Computed values

1. reaction AsO2Cl(g) + e⁻ → AsOCl(g) + O⁻(g): CCSD(T)//ωB97X-D3(BJ) (remark: not checked against measurements) thermochemical threshold energy at 0 K 1.50 eV